Compound; Symmetry; Case; Method; Remark; Principal ¹¹⁹Sn hyperfine coupling constant of smallest magnitude [MHz]; A(¹¹⁹Sn) principal value (middle in magnitude) [MHz]; Largest-magnitude ¹¹⁹Sn A-tensor principal component [MHz]
rutile tin(IV) oxide; #136; palladium atom occupying a tin lattice site, charge -1, spin 1/2, about C2h symmetry, nucleus: Sn with 6 O at 2.00 to 2.08 Å, 3.19 Å from the atom with the most spin, mean of 2 alike; HSE; the isotropic part lacks core polarization; 80.7; 97.8; 97.8